Simulation summary

Within r²SCAN50, Sb_{Se} in orthorhombic MnCs2Se2 [Ibam] (1-in-12 replacement) (remark: not the ground state; doubtful) is found to have a calculated maximum bandgap in the neighbourhood of the Fermi energy of 3.287 eV, a calculated E_gap (HOMO-LUMO) of 3.287 eV, a total spin magnetic moment of the cell of 29 μ_B and a maximum local spin moment of 4.607 μ_B.
Sc_{Hf} in monoclinic Cu4Ni3Hf2 [C2/m] (1-in-8 replacement) was studied in r2SCAN meta-GGA, where its lattice parameter a equals 4.738 Å, its length of lattice vector b equals 8.173 Å, its lattice parameter c equals 6.282 Å, its average distance from the dopant site to its 15 nearest neighbors equals 2.829 Å and its volume change per atom equals 0.051 %.
Within TASK, a sheet of Mo2SeS3 (remark: doubtful) is found to have an E_vac − E_CBM of 4.24 eV.
Within DFT (PBEsol), monoclinic SnSc4GeS2 [P2/m] is found to have a V/N of 19.4 A^3/atom.